{"compound": "MgZrIrAl", "space_group": "F-43m, no. 216", "method": "LDA", "theoretical widest gap near the Fermi level [eV]": 0.921, "theoretical gap between filled and empty levels [eV]": 0.921}
{"compound": "gamma-Nb4N3", "space_group": "I4/mmm, no. 139", "system": "Mn-on-Nb substitution (5-fold site), substituted fraction x = 1/20", "method": "HSE06", "density of states within about 0.4 eV of the Fermi level [states/eV per atom]": 0.320, "spin polarisation near the Fermi level [%]": 0.93, "net spin moment of the cell [μB]": 3.92, "largest spin moment on one atom [μB]": 4.122}
{"compound": "In2Ga2ZnCuO8", "space_group": "Pm", "method": "SevenNet-l3i5 (machine-learned potential)", "bulk modulus [GPa]": 145}
{"compound": "Ca3Pt2In3", "space_group": "P-62m, no. 189", "system": "(10-10) slab, slab thickness = 6.4 Å", "method": "optB88-vdW", "remark": "doubtful", "density of states within about 0.2 eV of the Fermi level [states/eV per atom]": 0.767}
{"compound": "Sn3Ge7Si6", "space_group": "Cm, no. 8", "system": "neutral Sn vacancy (site 3 of 3), 32-atom supercell, referenced to the pure elements", "method": "r2SCAN", "defect formation energy [eV]": 1.66}
{"compound": "NpPd2Si2", "space_group": "I4/mmm, no. 139", "method": "rVV10", "remark": "not the ground state; doubtful: it includes the strain energy of another functional's geometry", "energy of formation [eV/atom]": -0.58}
{"compound": "Al2O3", "space_group": "C2/c, no. 15", "method": "r²SCAN+D3(BJ)-ATM", "theoretical band gap [eV]": 5.47, "experimental value": "Al2O3 (α, R-3c): band gap = 8.8 eV (direct)"}
{"compound": "Nb2V5Mo5", "space_group": "C2/m", "system": "neutral V vacancy (next to 6 Mo, 4 Nb and 4 V), 36-atom cell", "method": "HSE12s", "density of states within about 0.4 eV of the Fermi level [states/eV per atom]": 0.774}
{"compound": "SmPdP", "space_group": "P6_3/mmc, no. 194", "system": "(11-20) slab, slab thickness = 8.3 Å", "method": "PBEsol", "net moment [μB/atom]": 1.76}
{"compound": "MgZnSeTe", "space_group": "R3m", "system": "Br substituting for Se, 1 in 16", "method": "PBEsol+D3(BJ)", "remark": "doubtful: it includes the strain energy of another functional's geometry", "substitution energy [eV]": 1.21}
{"compound": "Mo2GaC MAX phase", "system": "Co-on-Mo substitution, substituted fraction x = 1/16", "method": "r2SCAN", "substitution energy [eV]": 0.75}
{"compound": "BaH5O3Cl", "space_group": "P4/nmm", "system": "Y substituting for Ba, 1 in 4", "method": "SCAN0", "remark": "doubtful: the moment doesn't fit the electron count, so bands are partly filled on this k-mesh", "theoretical widest gap near the Fermi level [eV]": 6.060, "theoretical gap between filled and empty levels [eV]": 0.000, "net spin moment of the cell [μB]": 0.750, "largest spin moment on one atom [μB]": 0.488}
{"compound": "Ag5Cu4", "space_group": "P-3m1, no. 164", "system": "neutral N interstitial, 36-site supercell, μ_Cu at the Cu-rich limit", "method": "HSE06", "remark": "doubtful: it includes the strain energy of another functional's geometry", "defect formation energy [eV]": 1.59}
{"compound": "MgIn2HfO6", "space_group": "R3, no. 146", "system": "neutral Mg vacancy, 40-atom host supercell", "method": "PBEsol", "theoretical widest gap near the Fermi level [eV]": 2.441, "theoretical gap between filled and empty levels [eV]": 0.117}
{"compound": "FeSN", "space_group": "Pmn2_1, no. 31", "method": "PBEsol", "density [g/cm³]": 5.705, "mean distance to the nearest neighbour [Å]": 1.791, "lattice constant a [Å]": 2.892, "lattice constant b [Å]": 4.109, "lattice constant c [Å]": 4.992, "mean distance from N to its nearest neighbour [Å]": 1.689}
{"compound": "ZrTiPt2Pd4", "space_group": "P4/mmm, no. 123", "method": "HSE06", "volume [Å³/atom]": 15.4}